{"compound": "Cu2CdSnTe3S(010)", "space_group": "Cm", "system": "Cu-terminated, with 2 Te beneath, from the bulk band edges", "method": "HSE06", "ionization potential [eV]": 5.7}
{"compound": "Na3Cd2AsO6", "space_group": "C2/m", "system": "V on Cd's site", "method": "r2SCAN with HSE06 band edges", "unpaired electrons (charge +2)": 1, "unpaired electrons (charge +1)": 2, "unpaired electrons (charge 0)": 1}
{"compound": "CrMoO4F", "space_group": "P4/nmm", "system": "(100) surface, ending in O over CrMoO2F, from the bulk band edges", "method": "r2SCAN+U", "electron affinity [eV]": 5.0}
{"compound": "Cu3VSe4", "space_group": "P-43m", "system": "(110) surface, ending in half a plane of Cu2Se2 over CuVSe2, from the bulk band edges", "method": "r2SCAN", "ionization potential [eV]": 4.6}
{"compound": "chalcopyrite CuGaSe2", "system": "single Cu ↔ Ga site swap, charge: 0", "method": "r2SCAN", "energy to exchange two nearby atoms [eV]": 1.01}
{"compound": "alpha-quartz GeO2", "space_group": "P3121", "system": "P on Ge's site", "method": "r2SCAN", "remark": "the host may rearrange around P_Ge(-1)", "metastable transition level above valence band (0/-1) [eV]": 3.30}
{"compound": "beta-Ga2O3", "space_group": "C2/m", "system": "defect pair of S on the O site and Cl on the O site (S_O–Cl_O)", "method": "HSE06", "binding energy (positive if they attract) (Fermi level at mid-gap) [eV]": 0.01, "binding energy (positive if they attract) (Fermi level at the conduction band's bottom) [eV]": 0.01, "binding energy (positive if they attract) (between neutral defects) [eV]": 0.01}
{"compound": "Ba2LuSbO6(100)", "space_group": "Fm-3m", "system": "O-terminated, with 2 Ba beneath, from the bulk band edges", "method": "HSE06", "ionization potential [eV]": 5.0}
{"compound": "GeSb2Te4", "space_group": "R3m", "system": "Sb vacancy (V_Sb), crystallographic site 3a located at 0, 0, 0.57", "method": "r2SCAN+rVV10 with HSE06 band edges", "remark": "Its formation energy is below zero at every Fermi level, so either the crystal takes up this defect in bulk, or a competing phase that would limit it isn't listed", "transition level above valence band (0/-1) [eV]": 0.00, "transition level below conduction band (0/-1) [eV]": 0.40, "transition level above valence band (-1/-2) [eV]": 0.00, "transition level below conduction band (-1/-2) [eV]": 0.40, "transition level above valence band (-2/-3) [eV]": 0.01, "transition level below conduction band (-2/-3) [eV]": 0.39}
{"compound": "Bi4O7", "space_group": "P-1", "method": "r2SCAN with HSE06 band edges", "p type limit above valence band [eV]": 0.66}
{"compound": "wurtzite AlN", "space_group": "P63mc", "system": "defect pair of Y on the Al site and Ga on the Al site (Y_Al–Ga_Al)", "method": "HSE06", "net spin moment (charge +1) [μB]": 1, "net spin moment (charge 0) [μB]": 0}
{"compound": "InAsS4", "space_group": "I-4", "system": "Mo on the As site (Mo_As)", "method": "r2SCAN+rVV10 with HSE06 band edges", "emission width at 300 K (electron capture at charge +1) [eV]": 0.31}
{"compound": "AgScP2S6", "space_group": "P-31c", "system": "O on S's site", "method": "r2SCAN+rVV10 with HSE06 band edges", "remark": "further charges may be stable", "transition level above valence band (0/-2) [eV]": 2.92, "transition level below conduction band (0/-2) [eV]": 0.04}
{"compound": "K3Na2SnP3", "space_group": "Cmce", "system": "antisite K on the Na sublattice (K_Na), 8d site (0.24, 0, 0), growth conditions most favorable to the defect", "method": "r2SCAN+rVV10 with HSE06 band edges", "formation energy with Fermi level at valence band top (charge +1) [eV]": 0.36, "formation energy with Fermi level at valence band top (charge 0) [eV]": 0.56}
{"compound": "YCuOSe(101)", "space_group": "P4/nmm", "system": "Se-terminated, with CuO beneath", "method": "r2SCAN", "theoretical gap at face [eV]": 1.20}
{"compound": "Nb4CuSi", "space_group": "P4/mcc", "system": "dilute Mg solute", "method": "r2SCAN", "remark": "it replaces Nb; with a chemical potential of 0.0 eV for the replaced atom", "heat of solution from its element [eV]": 0.98}
{"compound": "zinc-blende ZnSe", "system": "migration of the Zr interstitial, q=+1, unpaired electrons: 3", "method": "r2SCAN", "remark": "The search reached its limit of time before it had tried every likely hop, so a lower path is likelier than usual; If the spin changes on the way, to 1 unpaired electrons, the barrier in r2SCAN could be as low as 0.78 eV; this method missed its lab check", "migration barrier (in all three dimensions) [eV]": 1.61}
{"compound": "HoCuS2", "space_group": "Pnma", "system": "H at an interstitial site (H_i)", "method": "r2SCAN with HSE06 band edges", "zero phonon line (electron capture at charge 0) [eV]": 1.47, "relaxation energy (electron capture at charge 0) [eV]": 0.45, "mean phonon energy (electron capture at charge 0) [meV]": 64, "classical barrier to nonradiative capture (electron capture at charge 0) [eV]": 0.58, "emission peak if radiative (electron capture at charge 0) [eV]": 1.02, "emission width at 300 K (electron capture at charge 0) [eV]": 0.43}
{"compound": "Ni2.667Zn0.333V2O8", "space_group": "Cmce", "system": "substitutionally disordered alloy", "method": "r2SCAN+U", "mixing energy [meV/atom]": 0.2, "interaction parameter [eV per shared site]": 0.008, "density [g/cm³]": 4.86, "volume above Vegard's law [%]": 0.0}
{"compound": "orthorhombic Pt3Si(011)", "system": "Pt-terminated, with PtSi beneath", "method": "r2SCAN", "work function [eV]": 5.3}
{"compound": "cubic perovskite CsHgF3(210)", "space_group": "Pm-3m", "system": "terminated by half a layer of CsF, with HgF2 beneath, from the bulk band edges", "method": "r2SCAN", "ionization potential [eV]": 5.6}
{"compound": "PtO2", "space_group": "P63mc", "system": "interstitial Cu", "method": "r2SCAN+rVV10 with HSE06 band edges", "remark": "further charges may be stable", "zero phonon line (hole capture at charge 0) [eV]": 2.40, "relaxation energy (hole capture at charge 0) [eV]": 0.65, "mean phonon energy (hole capture at charge 0) [meV]": 43, "lower bound on the Huang Rhys factor (hole capture at charge 0)": 15.2, "classical barrier to nonradiative capture (hole capture at charge 0) [eV]": 1.18, "emission peak if radiative (hole capture at charge 0) [eV]": 1.75}
{"compound": "zinc-blende InP", "space_group": "F-43m", "system": "Sn on P's site, in the growth that favours it most", "method": "r2SCAN+rVV10 with HSE06 band edges", "formation energy with Fermi level at valence band top (charge +1) [eV]": 1.13, "formation energy with Fermi level at valence band top (charge 0) [eV]": 1.41, "formation energy with Fermi level at valence band top (charge -1) [eV]": 2.09}
{"compound": "ordered Mg0.5Zn0.5O", "space_group": "Pmc21", "system": "Fe on the Mg site (Fe_Mg)", "method": "r2SCAN with HSE06 band edges", "unpaired electrons (charge +1)": 5, "unpaired electrons (charge 0)": 4}